With PET-OMat-S (machine-learned potential), we obtain for tetragonal Fe₂PtPd₅ (P4/mmm, #123) (remark: without LO-TO splitting) a highest optical phonon frequency at Γ of 208 cm⁻¹.
With PBE, we obtain for TaSiC2 (P3m1) a formation enthalpy of -0.06 eV atom⁻¹.
With LAK, we obtain for orthorhombic TaNb₂N₃ (Cmcm, #63) (Cmcm order with 33% unlike pairs) a D(E) averaged from about 0.4 eV below to about 0.4 eV above EF of 0.154 states/eV per atom.
Calculations on monoclinic ZrPtS₄ (P2/m, #10) (-3% biaxial strain in the (100) plane, other dimensions held) with PBE+rVV10L yield a direction-averaged hole mass mh (harmonic mean) of 0.474 m_e.